Calculated properties

orthorhombic GaAlNP (Pmm2, no. 25), -1% uniaxial deformation along [100]
functional: DFT-PBE
longest N–X distance (X = first-shell neighbor): 2.093 Å
avg. transverse strain εT: 0.274 %

orthorhombic ordered Ge1.5Si1.5N4 (Imm2, no. 44)
functional: DFT-PBE
longest N–X distance (X = first-shell neighbor): 2.014 Å

orthorhombic YSc5N6 (Pmmm, no. 47), (001) in-plane biaxial strain of -1%
functional: DFT-r2SCAN
longest N–X distance (X = first-shell neighbor): 2.364 Å
strain component in the direction normal to (001): 0.475 %

monoclinic In2GaAl3N6 (Cm, no. 8), +1.2% uniaxial deformation along [100]
functional: DFT-PBEsol
longest N–X distance (X = first-shell neighbor): 2.169 Å
avg. transverse strain εT: -0.330 %

Ta3N5 (Cmcm), -0.8% biaxial strain in the (001) plane
functional: DFT-PBE
longest N–X distance (X = first-shell neighbor): 2.262 Å
strain component in the direction normal to (001): 0.629 %

monoclinic Sc5InN6 (C2/m, no. 12), (001) in-plane biaxial strain of +1.6%
functional: DFT-PBE
longest N–X distance (X = first-shell neighbor): 2.374 Å
strain component in the direction normal to (001): -1.036 %